Computed values

With r2SCAN meta-GGA, we obtain for the (101) surface of tetragonal IrCo4 (I4/m) a work function of 4.5 eV.
Calculations on the (001) surface of orthorhombic La5N4 (Immm) with r2SCAN meta-GGA yield a work function of 2.7 eV.
Calculations on triclinic Mg3V4P6O24 (P-1) with r2SCAN+U yield a volume of 11 Å³/atom.
Calculations on Mg7ZnSb8F40 (P1) with r2SCAN meta-GGA yield a bulk modulus of 48 GPa.
With r2SCAN meta-GGA, we obtain for the (100) surface of L10 AgPd a work function of 4.7 eV.
With r2SCAN meta-GGA, we obtain for Sr2Ge (Fm-3m) a shear modulus of 19 GPa and a Young's modulus of 48 GPa.
With r2SCAN meta-GGA, we obtain for orthorhombic Ni8Pr4H (Pmm2) (spin-restricted) a density of 8.62 g/cm³ and a states at Fermi level of 0.322 per eV per atom.
With HSE06 hybrid DFT, we obtain for Na2Sn3I8 (C2/m) a computed band gap of 2.8 eV.
With HSEsol, we obtain for cubic Sc16HgGe7Se32 (P-43m) a formation energy of -1.4 eV/atom.
With HSE06 hybrid DFT, we obtain for tetragonal ordered In0.125Ga0.875BF4 (I-42m) a computed band gap of 5.5 eV.
Calculations on GdAsTe (Pnma) with r2SCAN meta-GGA yield a largest atomic moment of 7.05 μB, a magnetisation of 0.00 T and a lead of parallel spins over the best other order of -6 meV per magnetic atom.
Calculations on tetragonal SnInCuSe4 (I-4) with r2SCAN+rVV10 yield an energy of the cheapest swap of two unlike atoms of 0.24 eV.
With r2SCAN meta-GGA, we obtain for rhombohedral NbYN2 (R-3m) a formation energy of -1.6 eV/atom.
Calculations on WMoC2 (Pmm2) with r2SCAN meta-GGA yield a density of 12.15 g/cm³, an energy above competing phases of 1 meV/atom, a cohesive energy of 7.37 eV/atom and a states at Fermi level of 0.17 per eV per atom.
With HSE06 hybrid DFT, we obtain for LiU3O8 (P-6) a formation energy of -3.4 eV/atom.
With r2SCAN+rVV10, we obtain for K2TeCl4 (I4/mmm) a magnetic moment of 0.0 μB/atom.